the attack by the O atom of aqueous NH₂OH on SnO₂ (modeled by the Sn(OH)₃-OSn(OH)₃ cluster) with rupture of the Sn–O bond (microsolvated by 3 extra waters, 1 mol/L etchant, metal binds the entering ligand first) was studied in ωB97M-V/SMD//B3LYP-D4 (remark: this method missed its lab check; the change with temperature is unreliable; the metal has fewer neighbors than in many solids, so may react far more easily than its film; the metal may hold too few waters; ωB97M-V's barriers on metals are below measured ones; forms with a further bridge, which can be much lower, were left out), where its effective activation Gibbs energy at 80 °C (maximum rise above the lowest preceding minimum, reactants included) equals 41.8 kJ/mol and its log10 k (Eyring, per bond, k in s⁻¹, 80 °C, 1 M etchant) equals 6.7.
Within DFT-PBEsol, Ni at the Σ5 [001] symmetric tilt grain boundary with (210) boundary plane in fcc Al (solute coverage 1.12 atoms/nm²) (remark: the same calculation in r2SCAN missed its lab check) is found to have a segregation energy at the most stable site, relative to the most stable site in bulk Al (negative = bound) of -1.00 eV.
near-interface Zn_Al in an a-Al₂O₃/a-InGaZnO₄ stack (5.0 Å deep in the a-Al₂O₃ layer measured from interface 1, bonded to 5 O) was studied in TASK (remark: one site in one model; shallow levels aren't counted), where its most stable defect charge state with the Fermi energy at the amorphous InGaZnO₄ valence-band edge equals 0.00 e and its stable charge state with the Fermi level at the conduction band minimum of a-InGaZnO₄ equals -1 e.
Within DFT (r2SCAN), antipolar o-ZrO₂ (Pbca) with Sn substituted at 6.25% of the cation sites (epitaxial constraint: polar phase (001), biaxial strain +2%, orientation of lowest energy for this phase, 1 SQS, Zr₃₀Sn₂O₆₄) (remark: not checked against measurements) is found to have a minimum pseudocubic lattice parameter of 4.957 angstrom, an intermediate-length cell edge in the pseudocubic setting of 5.169 angstrom and a longest pseudocubic lattice parameter of 5.403 angstrom.
Within r2SCAN+rVV10, a free-standing (101) slab of tetragonal (P42/nmc) ZrO₂ with 6 cation layers (Miller indices based on a 3.6 × 3.6 × 5.2 Å unit cell, unpassivated, 2 Al_Zr + 1 V_O per 45 Å² cell, Al in the first subsurface cation layer) (remark: not checked against measurements) is found to have a layer-resolved mean bond-vector change on doping, cation layer 1 from the dopant side of 0.59 angstrom, a layer-resolved mean bond-vector change on doping, cation layer 2 from the dopant side of 0.62 angstrom, a layer-resolved mean bond-vector change on doping, cation layer 3 from the dopant side of 0.15 angstrom, a layer-resolved mean bond-vector change on doping, cation layer 4 from the dopant side of 0.03 angstrom, a layer-resolved mean bond-vector change on doping, cation layer 5 from the dopant side of 0.02 angstrom and a layer-resolved mean bond-vector change on doping, cation layer 6 from the dopant side of 0.06 angstrom.
Within DFT (r2SCAN), the complex formed by an O monovacancy and an interstitial H atom in anatase titanium dioxide (charge +1, C2v symmetry, local vibrational mode: the 2nd highest of 2) (remark: the H fills the vacancy) is found to have a harm. freq. of 1050 cm-1 and a harmonic vibrational frequency (72-site supercell, single k-point) of 1053 cm-1.
Ce_Sr-doped cubic SrTiO₃ (Pm-3m) at 6.25% Sr-site occupancy (1.0×10^21 cm^-3) (neutral dopants in a periodic supercell, undoped r2SCAN lattice parameters, without SOC) was studied in TASK on r2SCAN geometries (remark: not checked against measurements; forms that distort the whole host were lower), where its E_F relative to the CB edge equals 0.143 eV.
Within PBEsol ΔSCF on r2SCAN+rVV10 geometries, an O atom (in C2H5O; bonded to C, and to 3 Ta of the surface) of reacted EtOH (split into C2H5O (on Ta) and H (on Ta)) on bare θ-TaN(0001), ending in Ta (coverage 1.12 × 10¹⁴ cm⁻²) (remark: its lab check passed, but had no case like this; the surface is metastable, as it has a lower form; other products may be lower) is found to have an O 1s core-level binding energy (CLBE, Fermi-level reference, aligned to one measured peak) of 532.74 eV.